Computed values

Calculations on an Au-on-Al substitution in alpha-alumina (charge -1, spin 1/2, about C1 symmetry, nucleus: O with 3 Al at 1.82 to 1.95 Å and 1 Au at 2.28 Å, 2.28 Å from the atom with the most spin) with PBEsol on HSE06 geometries yield a ¹⁷O hyperfine coupling (Axx + Ayy + Azz)/3 of -42.6 MHz, an electron–nuclear dipolar coupling constant T for ¹⁷O (A∥ = A_iso + 2T) of -17.3 MHz, a ¹⁷O quadrupole coupling constant of 1.86 MHz and a spin density integrated over the atom's Voronoi cell of 0.105 electrons.